monoclinic Br4InY in C2/m, #12 by r2SCAN+rVV10 → electric field gradient (EFG) V_zz at yttrium nuclei -6.28 ×10²¹ V/m², electric field gradient asymmetry η at the yttrium nucleus 0.57, electric field gradient (EFG) V_zz at indium nuclei 3.69 ×10²¹ V/m², electric field gradient asymmetry η at the indium nucleus 0.96, magnitude of C_Q(In) 68.8 MHz, highest nuclear quadrupole resonance frequency of indium 10.6 MHz
orthorhombic Ga2La3Si in Pnma, #62 by r2SCAN → electric field gradient (EFG) V_zz at silicon nuclei -2.84 ×10²¹ V/m², electric field gradient asymmetry η at the silicon nucleus 0.29
monoclinic Br6Mn2V in C2/m, #12 by r2SCAN+U+rVV10 → electric field gradient (EFG) V_zz at manganese nuclei 0.30 ×10²¹ V/m², electric field gradient asymmetry η at the manganese nucleus 0.10, magnitude of C_Q(Mn) 2.36 MHz, highest nuclear quadrupole resonance frequency of manganese 0.707 MHz, electric field gradient (EFG) V_zz at vanadium nuclei 0.30 ×10²¹ V/m², electric field gradient asymmetry η at the vanadium nucleus 0.07
tetragonal CeFeGe3 in I4mm, #107 by r2SCAN → electric field gradient (EFG) V_zz at iron nuclei -1.62 ×10²¹ V/m², electric field gradient asymmetry η at the iron nucleus 0.00
orthorhombic Fr2MgSn in Cmcm, #63 by r2SCAN → electric field gradient (EFG) V_zz at francium nuclei -11.6 ×10²¹ V/m², electric field gradient asymmetry η at the francium nucleus 0.19, electric field gradient (EFG) V_zz at magnesium nuclei -4.03 ×10²¹ V/m², electric field gradient asymmetry η at the magnesium nucleus 0.14, magnitude of C_Q(Mg) 19.4 MHz, highest nuclear quadrupole resonance frequency of magnesium 5.79 MHz
rhombohedral Ag9BaIn2 in R-3m, #166 by r2SCAN → electric field gradient (EFG) V_zz at barium nuclei 0.95 ×10²¹ V/m², electric field gradient asymmetry η at the barium nucleus 0.00, magnitude of C_Q(Ba) 5.43 MHz, highest nuclear quadrupole resonance frequency of barium 2.72 MHz, electric field gradient (EFG) V_zz at indium nuclei -3.04 ×10²¹ V/m², electric field gradient asymmetry η at the indium nucleus 0.00
YSc2ZrN4 in P2/m by r2SCAN → electric field gradient (EFG) V_zz at yttrium nuclei -1.48 ×10²¹ V/m², electric field gradient asymmetry η at the yttrium nucleus 0.52, electric field gradient (EFG) V_zz at zirconium nuclei -1.81 ×10²¹ V/m², electric field gradient asymmetry η at the zirconium nucleus 0.12, magnitude of C_Q(Zr) 7.72 MHz, highest nuclear quadrupole resonance frequency of zirconium 2.31 MHz
RbUCl5 in C2/c by r2SCAN+U → electric field gradient (EFG) V_zz at rubidium nuclei -1.03 ×10²¹ V/m², electric field gradient asymmetry η at the rubidium nucleus 0.75, magnitude of C_Q(Rb) 3.34 MHz, highest nuclear quadrupole resonance frequency of rubidium 1.82 MHz
orthorhombic AuPtZn2 in Pmmm, #47 by r2SCAN → electric field gradient (EFG) V_zz at zinc nuclei -2.22 ×10²¹ V/m², electric field gradient asymmetry η at the zinc nucleus 0.40, magnitude of C_Q(Zn) 6.55 MHz, highest nuclear quadrupole resonance frequency of zinc 1.91 MHz
monoclinic manganese tetrafluoride in P21/c, #14 by r2SCAN+U+rVV10 → electric field gradient (EFG) V_zz at manganese nuclei 3.75 ×10²¹ V/m², electric field gradient asymmetry η at the manganese nucleus 0.41, magnitude of C_Q(Mn) 29.9 MHz, highest nuclear quadrupole resonance frequency of manganese 8.70 MHz
V12Fe3Co in Pmmm by r2SCAN → electric field gradient (EFG) V_zz at cobalt nuclei 0.22 ×10²¹ V/m², electric field gradient asymmetry η at the cobalt nucleus 0.85, magnitude of C_Q(Co) 2.24 MHz, highest nuclear quadrupole resonance frequency of cobalt 0.444 MHz
In2SeS2 in P-3m1 by r2SCAN+rVV10 → electric field gradient (EFG) V_zz at indium nuclei 8.06 ×10²¹ V/m², electric field gradient asymmetry η at the indium nucleus 0.00, magnitude of C_Q(In) 150 MHz, highest nuclear quadrupole resonance frequency of indium 25.1 MHz, electric field gradient (EFG) V_zz at selenium nuclei 0.008 ×10²¹ V/m², electric field gradient asymmetry η at the selenium nucleus 0.00
Y2Mg3Fe2 in Cmmm by r2SCAN → electric field gradient (EFG) V_zz at yttrium nuclei 2.42 ×10²¹ V/m², electric field gradient asymmetry η at the yttrium nucleus 0.90, electric field gradient (EFG) V_zz at iron nuclei 7.47 ×10²¹ V/m², electric field gradient asymmetry η at the iron nucleus 0.04
trigonal Al2MgPd2Zr in P-3m1, #164 by r2SCAN → electric field gradient (EFG) V_zz at aluminum nuclei 3.87 ×10²¹ V/m², electric field gradient asymmetry η at the aluminum nucleus 0.00, magnitude of C_Q(Al) 13.7 MHz, highest nuclear quadrupole resonance frequency of aluminum 4.12 MHz
tetragonal Br2ClGeRb in P4/mmm, #123 by r2SCAN+rVV10 → electric field gradient (EFG) V_zz at rubidium nuclei -0.26 ×10²¹ V/m², electric field gradient asymmetry η at the rubidium nucleus 0.00, magnitude of C_Q(Rb) 0.825 MHz, highest nuclear quadrupole resonance frequency of rubidium 0.412 MHz, electric field gradient (EFG) V_zz at germanium nuclei 1.14 ×10²¹ V/m², electric field gradient asymmetry η at the germanium nucleus 0.00
MgPd3Sb in P2/m by r2SCAN → electric field gradient (EFG) V_zz at magnesium nuclei 0.76 ×10²¹ V/m², electric field gradient asymmetry η at the magnesium nucleus 0.00, magnitude of C_Q(Mg) 3.65 MHz, highest nuclear quadrupole resonance frequency of magnesium 1.09 MHz, electric field gradient (EFG) V_zz at antimony nuclei 13.8 ×10²¹ V/m², electric field gradient asymmetry η at the antimony nucleus 0.75
Ba2Ga2As2P in C2/m by r2SCAN+rVV10 → electric field gradient (EFG) V_zz at phosphorus nuclei 7.86 ×10²¹ V/m², electric field gradient asymmetry η at the phosphorus nucleus 0.19
Sr5Al in P4/mmm by r2SCAN → electric field gradient (EFG) V_zz at aluminum nuclei -1.14 ×10²¹ V/m², electric field gradient asymmetry η at the aluminum nucleus 0.00, magnitude of C_Q(Al) 4.06 MHz, highest nuclear quadrupole resonance frequency of aluminum 1.22 MHz
AgMgAlF6 in P-31c by r2SCAN → electric field gradient (EFG) V_zz at silver nuclei -2.12 ×10²¹ V/m², electric field gradient asymmetry η at the silver nucleus 0.00, electric field gradient (EFG) V_zz at magnesium nuclei 0.83 ×10²¹ V/m², electric field gradient asymmetry η at the magnesium nucleus 0.00, magnitude of C_Q(Mg) 3.98 MHz, highest nuclear quadrupole resonance frequency of magnesium 1.19 MHz
cubic Mg6S8Zr in Fm-3m, #225 by r2SCAN → electric field gradient (EFG) V_zz at magnesium nuclei 0.059 ×10²¹ V/m², electric field gradient asymmetry η at the magnesium nucleus 0.03, magnitude of C_Q(Mg) 0.283 MHz, highest nuclear quadrupole resonance frequency of magnesium 0.085 MHz, electric field gradient (EFG) V_zz at zirconium nuclei 0.00 ×10²¹ V/m²
rhombohedral P2TiY in R-3m, #166 by r2SCAN → electric field gradient (EFG) V_zz at yttrium nuclei 0.91 ×10²¹ V/m², electric field gradient asymmetry η at the yttrium nucleus 0.00, electric field gradient (EFG) V_zz at titanium nuclei -1.20 ×10²¹ V/m², electric field gradient asymmetry η at the titanium nucleus 0.00, magnitude of C_Q(Ti) 7.18 MHz, highest nuclear quadrupole resonance frequency of titanium 1.54 MHz
triclinic C10H24Cl3CuN in P-1, #2 by r2SCAN+rVV10 → electric field gradient (EFG) V_zz at nitrogen nuclei -1.70 ×10²¹ V/m², electric field gradient asymmetry η at the nitrogen nucleus 0.33, magnitude of C_Q(N) 0.838 MHz, highest nuclear quadrupole resonance frequency of nitrogen 0.698 MHz, electric field gradient (EFG) V_zz at copper nuclei -7.88 ×10²¹ V/m², electric field gradient asymmetry η at the copper nucleus 0.09
orthorhombic FeLaNi in Imma, #74 by r2SCAN → electric field gradient (EFG) V_zz at lanthanum nuclei -6.08 ×10²¹ V/m², electric field gradient asymmetry η at the lanthanum nucleus 0.53, magnitude of C_Q(La) 30.3 MHz, highest nuclear quadrupole resonance frequency of lanthanum 6.31 MHz, electric field gradient (EFG) V_zz at nickel nuclei -2.53 ×10²¹ V/m², electric field gradient asymmetry η at the nickel nucleus 0.10
orthorhombic InPd2Y2 in Cmmm, #65 by r2SCAN → electric field gradient (EFG) V_zz at yttrium nuclei 1.91 ×10²¹ V/m², electric field gradient asymmetry η at the yttrium nucleus 0.62, electric field gradient (EFG) V_zz at palladium nuclei -14.6 ×10²¹ V/m², electric field gradient asymmetry η at the palladium nucleus 0.88, magnitude of C_Q(Pd) 233 MHz, highest nuclear quadrupole resonance frequency of palladium 62.8 MHz